DFT results

Task: estimate the r2SCAN with HSE06 band edges result for an iron substitutional on strontium in tausonite (strontium titanate) (remark: a further charge may be stable; this method missed its lab check).
Answer: maximum stable charge state, q_max 2 e and lowest stable charge state q -1 e

Task: estimate the rev-vdW-DF2 result for isomerization of the cyclic adsorbate cyclo[C(CH3)(O)CHCHCHCH]* to ring-opened CH3C(O)CHCHCHCH* on Ir(111) (remark: this method missed its lab check).
Answer: transition-state energy relative to the adsorbed reactant 0.75 eV